Hf2ZrC2N (space group P-3m1), (10-10) surface, 11.3 Å film by TASK => WF 4.25 eV
NiCoMo2Si2 (space group R3m), (11-20) facet, 5.8 Å thick layer by HSE12s => WF 4.45 eV
Rh5Fe4Mg (space group P4/mmm), (110) facet, 6.3 Å thick layer by r2SCAN => WF 4.66 eV
ScSe (space group P63/mmc), (11-20) facet, 7.5 Å thick layer by vdW-DF-cx => WF 3.36 eV
Zn2HfSc (space group P4/mmm), (110) facet, 9.2 Å thick layer by MS1 => WF 3.84 eV
In3Se4, Pb-for-In substitution (Pb_In) (6-fold site) in a sheet, 1 of 12 replaced by HSE06 => WF 5.04 eV
IrNi2Sb6 (space group P-31m), (11-20) surface, 13.3 Å film by r2SCAN+rVV10 => WF 4.81 eV
Y5CaSe6 (space group C2/m), (010) facet, 18.1 Å thick layer by r2SCAN => WF 2.75 eV